Formula; System; Functional; Remark; E_sol per atom at the most stable site, diamond reference [eV]
one carbon atom introduced into the amorphous Ti₃₅Si₂₂N₄₃ structure; single cell, lowest-energy configuration, local environment Ti (2.04, 2.11, 2.11, 2.12, 2.15, 2.18 Å), no ZPE; PBEsol on rescaled r2SCAN geometries; "not checked against measurements; a site's energy may be too low, if the glass itself settled; a most stable site has a host atom moved to another place, and a lower one may have been missed; a learned potential made the glass"; -0.55